First-principles data

the fragmentation of surface-bound Mo(PF3)6 into surface-bound Mo(PF3)5 and PF3 on the (001) face of beta-Mo2N terminated by molybdenum and nitrogen was studied in r²SCAN+rVV10//rev-vdW-DF2 (remark: this method puts whole depositions too far uphill), where its reaction energy at infinite separation of the adsorbed species equals -2.92 eV. The ligand transfer F* + HCOOH → HCOO* + HF, which hands HCOO to a top Zr atom (originally bonded to 5 F and 3 O) on fluorinated (-111)-oriented slab of monoclinic ZrO2 with 18.0 × 10¹⁴ fluorine atoms per cm² (simulation cell with a 1.33 nm² cross-section parallel to the surface) was studied in ωB97M-V//r²SCAN+rVV10 (remark: not checked against measurements; the product has a lower form; the starting site has a lower form; the surface is metastable, as it has a lower form), where its overall reaction energy, separated reactants to separated products equals 0.14 eV and its desorption energy of the volatile product equals 0.52 eV. Within r²SCAN+rVV10//rev-vdW-DF2, the reaction CH2CC(O)O* + O* → CHCC(O)O* + OH* on Ir(100) (remark: not checked against measurements) is found to have a reaction energy at infinite separation of the adsorbed species of -0.23 eV. CH3C(CH3)N(ads) → CH3CCH3(ads) + N(ads) on Al-terminated Ni2Al3(10-11) was studied in RPBE//rev-vdW-DF2 (remark: not checked against measurements), where its reaction energy at infinite separation of the adsorbed species equals -0.93 eV. Within optB88-vdW//rev-vdW-DF2, bond scission in adsorbed SiBrN(CH3)2 yielding SiN(CH3)2* + Br* on the Si/Ti-terminated (131) plane of the C54 polymorph of TiSi2 (Miller indices for a < b < c) (remark: not checked against measurements; a pose with a barely broken bond is lower) is found to have a reaction energy at infinite separation of the adsorbed species of -1.25 eV. the reaction RhCl(CO)2* + B* → Rh(CO)2* + BCl* on Rh(100) was studied in optB88-vdW//rev-vdW-DF2 (remark: this method puts whole depositions too far uphill), where its reaction energy at infinite separation of the adsorbed species equals 0.15 eV. the reaction HCOOH* → COOH* + H* on Mo(110) precovered with 2.9 (CH3)3CN per nm² (1.75 nm² cell) was studied in rev-vdW-DF2 (remark: not checked against measurements), where its reaction energy at infinite separation of the adsorbed species equals -0.73 eV. Within rev-vdW-DF2, the dissociation of adsorbed CH3CHCHC into adsorbed CH3CCHC and H on the Co/Si-terminated CoSi2(110) surface (remark: not checked against measurements) is found to have a reaction energy at infinite separation of the adsorbed species of 0.06 eV.